Simulation summary

| Formula | Space group | Case | Theory | DOS within ~0.2 eV of E_F [states/eV per atom] |
|---|---|---|---|---|
| Ni₂ScLaSi₂ | P3̄m1 | - | DFT-r2SCAN | 0.425 |
| Hf₂Ge(101) | I4/mcm | film 8.2 angstroms in thickness | DFT-r2SCAN | 0.620 |